First-principles data

r2SCAN run on a-InGaZnO4 cooled at a rate of 270 × 10¹² K/s, O atom (bonded to 3 In and 1 Zn; 3.04 Å from the defect) at an O vacancy holding two H (charge 0; as two H on metals; the missing O was bonded to 2 In, 1 Ga and 1 Zn; nearest metals Ga at 1.8 Å, In at 2.2 Å, In at 2.3 Å, Zn at 2.3 Å and In at 3.6 Å) (remark: such values missed their lab check; a learned potential made the glass) finished: C_Q (e²qQ/h) of ¹⁷O = 3.54 MHz, electric-field-gradient (EFG) asymmetry η = 0.36